First-principles data

* ordered Ga0.5Al0.5Sb (P-4m2, tetragonal), Pt_Ga, ordered alloy: DD-RSH-CAM nearest-neighbour Pt–Sb distance, charge state -2 2.57 Å, off-centre displacement of the Pt atom at charge -2 0.07 Å